With HSE06, we obtain for Na2Sn3O7 in P-1, No. 2 a calculated direct band gap of 4.06 eV. With r²SCAN, we obtain for MgNb2O6 (01-12) in P-3, No. 147 a γ_surf of 0.71 J m⁻².